Ba6Fe8S15 (I4/m) by r²SCAN → mean Bader charge on barium atoms 1.51 e, mean Bader charge on iron atoms 1.04 e, mean Bader charge on sulfur atoms -1.16 e
Ru3Al2Sn (P4/mmm) by r²SCAN → mean Bader charge on ruthenium atoms -1.57 e, mean Bader charge on aluminum atoms 2.01 e, mean Bader charge on tin atoms 0.69 e
C5H16NO5P (P-1) by r²SCAN+rVV10 → mean Bader charge on carbon atoms 0.28 e, mean Bader charge on hydrogen atoms 0.19 e, mean Bader charge on phosphorus atoms 3.86 e, mean Bader charge on oxygen atoms -1.46 e, mean Bader charge on nitrogen atoms -1.04 e
Ba₂InOsO₆ (No. 225) by r²SCAN → mean Bader charge on barium atoms 1.59 e, mean Bader charge on indium atoms 2.03 e, mean Bader charge on osmium atoms 2.32 e, mean Bader charge on oxygen atoms -1.26 e
SrAg₈Te₆ (No. 148) by r²SCAN+rVV10 → mean Bader charge on silver atoms 0.12 e, mean Bader charge on strontium atoms 1.43 e, mean Bader charge on tellurium atoms -0.40 e
CaLa₃Mn₄O₁₀ (No. 7) by r²SCAN+U → mean Bader charge on calcium atoms 1.59 e, mean Bader charge on lanthanum atoms 2.10 e, mean Bader charge on manganese atoms 1.52 e, mean Bader charge on oxygen atoms -1.40 e
PtAu2Zn3 (C2/c) by r²SCAN → mean Bader charge on platinum atoms -0.76 e, mean Bader charge on gold atoms -0.50 e, mean Bader charge on zinc atoms 0.59 e
Rb₂SnP₂ (No. 72) by r²SCAN+rVV10 → mean Bader charge on rubidium atoms 0.78 e, mean Bader charge on tin atoms 0.92 e, mean Bader charge on phosphorus atoms -1.24 e
LiHg2GaCl4 (Fddd) by r²SCAN+rVV10 → mean Bader charge on lithium atoms 0.91 e, mean Bader charge on mercury atoms 0.02 e, mean Bader charge on gallium atoms 1.64 e, mean Bader charge on chlorine atoms -0.65 e
BiGaO₃ (No. 14) by r²SCAN → mean Bader charge on bismuth atoms 1.94 e, mean Bader charge on gallium atoms 1.94 e, mean Bader charge on oxygen atoms -1.29 e
Ca2GaSn (P21/m) by r²SCAN → mean Bader charge on calcium atoms 1.37 e, mean Bader charge on gallium atoms -1.22 e, mean Bader charge on tin atoms -1.51 e
NaPu₂F₉ (No. 9) by r²SCAN+U → mean Bader charge on sodium atoms 0.93 e, mean Bader charge on plutonium atoms 2.85 e, mean Bader charge on fluorine atoms -0.74 e